DFT results

| compound | space group | functional | calculated lowest direct band-gap energy E_dir [eV] |
|---|---|---|---|
| LiBS2 | P3m1 | DFT (PBEsol) | 1.332 |